{"compound": "a-InGaZnO4 model prepared by cooling at 3 K/ps", "system": "O atom (bonded to 1 In and 2 Ga at 1.84 to 2.15 Å), quenched, defect-free, sample ID 2", "method": "r²SCAN", "remark": "such values missed their lab check; a learned potential made the glass", "¹⁷O quadrupolar coupling constant C_Q [MHz]": 5.08, "quadrupole asymmetry parameter η": 0.53}